Calculated properties

A substitutional Fe impurity at the In site (Fe_In) in bixbyite In2O3 (S6-symmetric In site, neutral, 5 unpaired electrons, 1e20 defects/cm³) was studied in HSE06 (partly with r2SCAN force constants) + T-matrix and Boltzmann transport (remark: the same calculation in r2SCAN missed its lab check; leaves out scattering by the defect's spin or reorientation), where its lattice thermal conductivity κ_L at 200 K equals 21.0 W/(m K), its lattice thermal conductivity κ_L at 400 K equals 9.07 W/(m K) and its lattice thermal conductivity κ_L at 600 K equals 6.10 W/(m K). Within r2SCAN+rVV10, tetragonal (P42/nmc) HfO2 with Yb on 12.5% of the cation sites and compensating vacancies on 3.12% of the O sites (stress-free, one quasi-random Hf28Yb4O62 cell) (remark: the tetragonal cell is distorted, and is tetragonal only on average; the atoms moved further after the cell was relaxed, which leaves some stress; nearer to cubic than to tetragonal) is found to have an effective coordination of Yb atoms of 7.6, a mean Yb bond length of 2.295 Å, an effective coordination of Hf atoms of 6.7, a mean Hf bond length of 2.133 Å, an effective coordination of O atoms of 3.5 and a mean O bond length of 2.151 Å. the reaction CH2NH* → CH2* + NH* on Ni/Si-terminated NiSi(111) was studied in optB88-vdW//rev-vdW-DF2 (remark: the same calculation in rev-vdW-DF2 missed its lab check), where its barrier height from the adsorbed reactant to the transition state equals 1.08 eV and its energy of the activated complex relative to the reactant in the gas phase equals -1.32 eV. Within r²SCAN, Cl-for-Si substitution at the CSL interface of tetragonal MoSi2(110) and WC-type TaN(0001) (Ta-terminated) (substituting on the most open Si site, one solute atom per 0.71 nm², matched at 4:9 surface cells, rotated by 0.1°, TaN strained by 2.8% and 2.5%) (remark: not checked against measurements; an idealized interface, with no sites tried inside the TaN) is found to have an impurity segregation energy with respect to a substitutional lattice site in bulk MoSi2 (negative if bound) of -0.64 eV. An unsupported Ø 0.46 nm nanowire with [110] axial orientation, made of AlPt in #198 (8 atoms per repeat, as Al4Pt4, 300 K, current along the wire) was studied in PBEsol + non-self-consistent spin-orbit coupling on rescaled r2SCAN geometries (remark: not checked against measurements; partly reconstructed from the ideal cut; gapped, so only thermal carriers conduct and the value is very unsure), where its Sharvin conductance equals 0.103 G₀, its Sharvin conductance per unit area equals 0.0475 ×10¹⁵ S/m², its ballistic conductance per unit area normalised by its bulk value equals 0.238 and its conductivity relative to bulk at the same constant relaxation time equals 0.143. Experiment gives RhSnY (P-62m) a = 7.54, c = 3.77 Å (Fe2P type, X-ray diffraction). Within r²SCAN, RhSnY in #189 is found to have an a-axis length of 7.562 Å and a unit-cell edge length c of 3.807 Å. Within r2SCAN+rVV10, the reaction Hf-O + NH3 → Hf-NH2 + H-O of one molecule with one Hf-O bond in amorphous HfSiO4 (at one 2.07 Å bond picked as typical, with the attacked Hf bonded to 6 O, and the leaving O to 1 Si and 2 Hf at angles of 100° and 141° to the bond, at the transition state) (remark: a learned potential made the glass; the attacked bond doesn't fully break) is found to have an imaginary frequency ν‡ with the rest of the glass network frozen of 424 cm⁻¹, an internuclear distance r between the attacked hafnium and the leaving oxygen of 2.20 Å, a r(Hf_attacked–N_molecule) of 2.14 Å, an interatomic distance between the reacting molecule's N and the migrating H of 1.64 Å and an interatomic distance between the departing O and the migrating H of 1.07 Å. A Ga atom (neighbours O at 1.85, 1.87, 1.88, 2.01 and 2.09 Å; nearest metal In at 3.21 Å) in amorphous multicomponent oxide with In, Ga and Zn cations in a mole ratio of 10:1:1 (defect-free, quenched sample 4) was studied in LAK ΔSCF on r2SCAN geometries (remark: not checked against measurements; a learned potential made the glass), where its Ga 2p core-level binding energy shift relative to the Ga average in the defect-free film equals 0.06 eV. the aqueous oxidation of the Si-H bond of Si(SiH3)(PH2)(OH)-H (a cluster model of silicon with phosphorus) by peracetic acid (3 further explicit waters, etchant at 1 mol/L, an alternative to the lowest path found, one-step oxidation) was studied in ωB97M-V/SMD//B3LYP-D4 (remark: this method missed its lab check; probably too high, as this functional overestimates saddles with a long O-O bond), where its Gibbs energy of activation at 25 °C taken as the largest increase from the reactants or any preceding minimum equals 129.5 kJ mol⁻¹. PF3/IrAl(110) with mixed Al/Ir termination was studied in RPBE//rev-vdW-DF2 (remark: the same calculation in rev-vdW-DF2 missed its lab check on binding energies), where its adsorption Gibbs free energy ΔG_ads(T, p) at T = 200 °C and p = 10 Pa, harmonic approximation equals -0.14 eV, its adsorption Gibbs free energy ΔG_ads(T, p) at T = 300 °C and p = 10 Pa, harmonic approximation equals 0.12 eV and its adsorption Gibbs free energy ΔG_ads(T, p) at T = 400 °C and p = 10 Pa, harmonic approximation equals 0.37 eV. The etch step (*N)2SiF2 + H2(g) → (*N)SiHF2 + *NH (H2 breaking the Si-N back bond; once the site has reacted with 1 HF; the site also has a dative bond to *NH2) on β-Si3N4(0001) passivated by 6.0 NH2 and 6.0 NH per nm² (1.50 nm² cell) was studied in ωB97M-V//r2SCAN+rVV10 (remark: not checked against measurements; other bonds change too), where its reaction energy ΔE_r from the isolated reactants to the product equals -0.11 eV and its ΔE_rxn (separated reactants → product, most favourable site found) equals -0.11 eV. gaseous BiBr3 (name: bismuth tribromide) was studied in ωB97M-V without VV10//ωB97X-D3(BJ), where its permanent dipole moment (PDM) equals 3.30 D. the gas-phase dissociation Ru(EtCp)Et(CO) → Ru(EtCp)Et + CO was studied in ωB97M-V//ωB97X-D3(BJ) (remark: not checked against measurements; far from the other functionals), where its BDE at 0 K equals 2.03 eV. Within ωB97X-D3(BJ), gaseous Rh(OOH)(CO)2 is found to have an electric dipole magnitude of 2.19 D. Within r2SCAN+rVV10//rev-vdW-DF2, the reaction Al(C2H5)2F* → Al(C2H5)F* + C2H5* on Al-terminated Al3Ta(110) (remark: this method puts whole depositions too far uphill) is found to have a reaction energy for separately adsorbed reactants and products of 0.35 eV. A substitutional Al impurity at the Sn site (Al_Sn) in rutile O2Sn in #136 (charge +1, spin 1, about C1 symmetry, nucleus: Sn with 6 O at 2.03 to 2.23 Å, 2.23 Å from the atom with the most spin) was studied in PBEsol on HSE06 geometries (remark: not a gapped ground state in this method), where its net unpaired spin inside the atomic Voronoi polyhedron equals -0.006 electrons.